When Ba2GaGeAs (space group P2_1/m) is calculated with r2SCAN+rVV10, the C46 is -4.6 GPa.